First-principles data

AM05 predicts that TiPtO4 [P2/m] has a density of states within about 0.4 eV of the Fermi level of 0.129 states/eV per atom. r²SCAN predicts that the Ba-Ag-Ni-Al compound BaAgNiAl5 [C2] has a density of states within about 0.4 eV of the Fermi level of 0.294 states/eV per atom. HSE06 gives ordered Sn1.5Si2.5GeC3 [P3m1] ((0001) biaxial strain, ε = +1.6%) a density of states within about 0.4 eV of the Fermi level of 0.081 states/eV per atom. r²SCAN+D3(BJ) gives C24H12Cl4N4O2S8 [P-1] (at p = 6 GPa) a density of states within about 0.4 eV of the Fermi level of 0.065 states/eV per atom. LDA gives ordered CaNiSi0.75Ge0.25 [R3] (in the Ca4Pt4Si3Ge lattice) a density of states within about 0.4 eV of the Fermi level of 0.418 states/eV per atom. LDA predicts that the Ta-Fe-Pt compound TaFePt2 [I4/mmm] (magnetic configuration: parallel) has a density of states within about 0.4 eV of the Fermi level of 0.644 states/eV per atom, a spin polarisation near the Fermi level of -47.91 % and a largest spin moment on one atom of 2.242 μB. r²SCAN predicts that the Mn-Fe-Co-Ni compound Mn6Fe3Co2Ni [Cm] has a density of states within about 0.4 eV of the Fermi level of 1.270 states/eV per atom. LDA predicts that Ta3MoSe6Te2 [Pmm2] has a density of states within about 0.4 eV of the Fermi level of 0.653 states/eV per atom. PBEsol gives Ti3Nb3CN5 [P3m1] a density of states within about 0.4 eV of the Fermi level of 0.440 states/eV per atom. PBEsol predicts that IrIn2BiO8 (iridium indium bismuth oxide) [Cmmm] ((001) biaxial strain, ε = +1.6%) has a density of states within about 0.4 eV of the Fermi level of 0.285 states/eV per atom, a spin polarisation near the Fermi level of 10.51 %, a largest spin moment on one atom of 0.812 μB, an energy relative to the unstrained cell of 4.585 meV/atom and a mean in-plane stress, positive in tension of 3.906 GPa. PBEsol predicts that the Pd-Ga compound PdGa5 [I4/mcm] (+4.5% shear deformation between [110] and [001]) has a density of states within about 0.4 eV of the Fermi level of 0.267 states/eV per atom, an energy relative to the unstrained cell of 3.478 meV/atom and a shear stress of 1.478 GPa. r²SCAN predicts that Cr6FeCoB4 (chromium iron cobalt boride) [Amm2] ((001) biaxial strain, ε = +0.8%) has a density of states within about 0.4 eV of the Fermi level of 0.717 states/eV per atom, an energy relative to the unstrained cell of 2.146 meV/atom and a mean in-plane stress, positive in tension of 4.945 GPa. PBEsol gives MoMnAs (molybdenum manganese arsenide) [P4/nmm] (uniaxially strained by +3% along [100]) a density of states within about 0.4 eV of the Fermi level of 0.731 states/eV per atom, a largest spin moment on one atom of 2.887 μB, an energy relative to the unstrained cell of 1.927 meV/atom and a uniaxial stress, positive in tension of 1.528 GPa. LDA gives VCrB2 (vanadium chromium boride) [Cm] a density of states within about 0.4 eV of the Fermi level of 0.552 states/eV per atom. mTASK predicts that L21 FeNi2Ga (++−− spin pattern) has a density of states within about 0.4 eV of the Fermi level of 0.697 states/eV per atom and a largest spin moment on one atom of 3.382 μB. mBEEF gives 4Hb-TaS2 [P63/mmc] a density of states within about 0.4 eV of the Fermi level of 0.515 states/eV per atom.